DFT results

We ran r2SCAN meta-GGA on BaVNiP₂ [No. 119] (-0.8% (110) biaxial strain) and found that its frequency of the lowest Γ-point optical mode (negative values denote imaginary frequencies) is 85.91 cm⁻¹.
When Ba₂CuNiO₄ [No. 12] (-1% (001) biaxial strain) is calculated with DFT (PBEsol), the frequency of the lowest Γ-point optical mode (negative values denote imaginary frequencies) is 42.17 cm⁻¹.